## BiSc3Sb4Se4Te8, 2D slab
HSE results
remark: doubtful: it includes the strain energy of another functional's geometry
alloy formation energy referenced to the corresponding BiSbSeTe2 and ScSbSeTe2 sheets: -8.464 meV per atom